DFT results

Cd3AlB8 [P6/mmm, #191]; r2SCAN; N(E) within ~0.4 eV of E_F 0.193 states/eV per atom
ZrTi7N4 [Imm2, #44]; r2SCAN; N(E) within ~0.4 eV of E_F 0.473 states/eV per atom; max. Γ phonon freq. (computed cell) 628.0 1/cm; enthalpy of mixing ΔH_mix from the P42/mnm end members Zr2N and Ti2N 31.38 meV per atom
Nb4Rh4Sn3Sb [P-43m, #215]; TM; N(E) within ~0.4 eV of E_F 0.879 states/eV per atom
Mg3Ni2Pd4Sb3 [Imm2, #44]; GAM; N(E) within ~0.4 eV of E_F 0.386 states/eV per atom; enthalpy of mixing ΔH_mix from the Fm-3m end members MgPd2Sb and MgNi2Sb 28.27 meV per atom
CuAl2-type FeZr2; HISS; N(E) within ~0.4 eV of E_F 0.664 states/eV per atom
gold difluoride [Cmce, #64]; PBEsol+SOC; N(E) within ~0.4 eV of E_F 0.391 states/eV per atom
PdPt7In4 [P-1, #2]; HSE06; N(E) within ~0.4 eV of E_F 0.268 states/eV per atom; enthalpy of mixing ΔH_mix from the C2/m end members Pd2In and Pt2In -9.370 meV per atom
SrLa2CSn [P4/mmm, #123]; PBEsol; N(E) within ~0.4 eV of E_F 0.390 states/eV per atom; max. Γ phonon freq. (computed cell) 416.3 1/cm
Sc3In3Sn2GeAl3 [P-1, #2]; HSE06; N(E) within ~0.4 eV of E_F 0.352 states/eV per atom; enthalpy of mixing ΔH_mix from the Pmmm end members ScInSnAl and ScInGeAl 4.719 meV per atom
Ca2IrRhAg [Cm, #8]; PBEsol; N(E) within ~0.4 eV of E_F 0.657 states/eV per atom; max. Γ phonon freq. (computed cell) 239.3 1/cm; enthalpy of mixing ΔH_mix from the Immm end members Ca2Rh2Ag and Ca2Ir2Ag 12.82 meV per atom
CoSiP2 [C2, #5]; vdW-DF2; N(E) within ~0.4 eV of E_F 0.610 states/eV per atom
trigonal BaSi2 [P-3m1]; PBEsol; N(E) within ~0.4 eV of E_F 0.357 states/eV per atom; G_VRH 42.20 GPa; E_Hill 101.7 GPa; elastic stiffness coefficient c11 125.1 GPa; elastic stiffness coefficient c12 35.61 GPa; elastic stiffness coefficient c13 31.56 GPa
NbAg4 [I4/m, #87]; HSE06; N(E) within ~0.4 eV of E_F 0.613 states/eV per atom; max. Γ phonon freq. (computed cell) 179.8 1/cm
Ca4TaNbP6 [C2, #5]; HSE06; N(E) within ~0.4 eV of E_F 0.086 states/eV per atom
Ti6Mn3TlIn2 [Cmmm]; LDA; N(E) within ~0.4 eV of E_F 0.657 states/eV per atom
HfTiNi3W [R3m, #160]; MS1; N(E) within ~0.4 eV of E_F 1.106 states/eV per atom; enthalpy of mixing ΔH_mix from the F-43m end members HfTiNi4 and HfTiW4 123.0 meV per atom